PBEsol gives the (110) surface of Co4Ni (I4/m) (11.6 Å film) a ⟨dNN⟩ of 2.385 angstrom, a height difference between the highest and lowest nuclei in the film of 10.58 angstrom and a minimum interatomic distance of 2.312 angstrom.

r2SCAN predicts that the RuIrCu(110) surface (P4/nmm) (7.6 Å film) has a ⟨dNN⟩ of 2.521 angstrom, a height difference between the highest and lowest nuclei in the film of 5.631 angstrom and a minimum interatomic distance of 2.463 angstrom.

r2SCAN gives the Sr3Ni3Ga4(11-20) surface (R3m) (5.1 Å film) a ⟨dNN⟩ of 2.561 angstrom, a height difference between the highest and lowest nuclei in the film of 4.203 angstrom and a minimum interatomic distance of 2.295 angstrom.

PBEsol predicts that the (110) surface of Ag2F5 (C2/c) (9.6 Å film) has a ⟨dNN⟩ of 1.973 angstrom, a height difference between the highest and lowest nuclei in the film of 9.087 angstrom and a minimum interatomic distance of 1.916 angstrom.

HSE06 gives the Cs2S(010) surface (Pnma) (13.2 Å film) a ⟨dNN⟩ of 3.354 angstrom, a height difference between the highest and lowest nuclei in the film of 11.94 angstrom and a minimum interatomic distance of 3.286 angstrom.

PBEsol predicts that the MnFe(11-20) surface (P-6m2) (4.9 Å film) (remark: doubtful) has a ⟨dNN⟩ of 2.351 angstrom, a height difference between the highest and lowest nuclei in the film of 3.666 angstrom and a minimum interatomic distance of 2.331 angstrom.

r2SCAN gives the AgCuAl(100) surface (P2_1/m) (8.2 Å film) a ⟨dNN⟩ of 2.602 angstrom, a height difference between the highest and lowest nuclei in the film of 6.884 angstrom and a minimum interatomic distance of 2.585 angstrom.

PBEsol gives a (110) film of NbMnCoGa (about 10 Å thick, with Rh for the outermost Co) a ⟨dNN⟩ of 2.522 angstrom, a thickness d from the bottommost to the topmost atom of 8.772 angstrom and a nearest-neighbor distance between a substituted site and the rest of the film of 2.545 angstrom.

r2SCAN gives the V8Pt(101) surface (I4/mmm) (11.4 Å film) a ⟨dNN⟩ of 2.473 angstrom, a height difference between the highest and lowest nuclei in the film of 10.13 angstrom and a minimum interatomic distance of 2.355 angstrom.

HSE06 predicts that the CsHg2InSe4(010) surface (I222) (12.6 Å film) has a ⟨dNN⟩ of 2.642 angstrom, a height difference between the highest and lowest nuclei in the film of 11.63 angstrom and a minimum interatomic distance of 2.451 angstrom.

HSE06 gives the MgZn2S2Se(100) surface (Imm2) (11.7 Å film) a ⟨dNN⟩ of 2.355 angstrom, a height difference between the highest and lowest nuclei in the film of 10.39 angstrom and a minimum interatomic distance of 2.285 angstrom.

PBEsol gives a (0001) film of Mn2Ga2Si (about 10 Å thick (on the ordered crystal's own axes), with Pb for the outermost Ga) a ⟨dNN⟩ of 2.486 angstrom, a thickness d from the bottommost to the topmost atom of 9.841 angstrom and a nearest-neighbor distance between a substituted site and the rest of the film of 2.975 angstrom.

PBEsol predicts that the Pu2Ni2In(100) surface (P4/mbm) (3.5 Å film) (remark: not the ground state) has a ⟨dNN⟩ of 2.488 angstrom, a height difference between the highest and lowest nuclei in the film of 2.733 angstrom and a minimum interatomic distance of 2.353 angstrom.

HSE06+D3 predicts that a 2D sheet of ZrSSe (P2/m) (2 layers) has a ⟨dNN⟩ of 2.599 angstrom, a thickness d from the bottommost to the topmost atom of 9.451 angstrom and an average layer spacing d_avg of 6.236 angstrom.

PBEsol predicts that the FeZn(101) surface (P4/mmm) (10.5 Å film) has a ⟨dNN⟩ of 2.469 angstrom, a height difference between the highest and lowest nuclei in the film of 8.681 angstrom and a minimum interatomic distance of 2.384 angstrom.

PBEsol predicts that the LaPdMnGe2(100) surface (I-4m2) (6.4 Å film) has a ⟨dNN⟩ of 2.582 angstrom, a height difference between the highest and lowest nuclei in the film of 4.420 angstrom and a minimum interatomic distance of 2.407 angstrom.